DFT results

Calculations on the (311) face of indium sulfide In3S4 (Fd-3m, No. 227) with r2SCAN+rVV10 yield a work function of 4.49 eV.
Calculations on the (10-10) surface of Li8Sb (P-3m1) with r2SCAN meta-GGA yield a work function of 2.58 eV.
With r2SCAN meta-GGA, we obtain for the (110) face of calcium aluminum oxide Ca3AlO (Pm-3m, No. 221) a work function of 2.45 eV.
With r2SCAN meta-GGA, we obtain for the (01-13) surface of Sc4Hf2Tc3Al3 (P-3m1) a work function of 3.87 eV.